We ran PBEsol on In3Al2GaAs3Sb3 in P31m and found that its volume per atom is 28.5 Å³ per atom.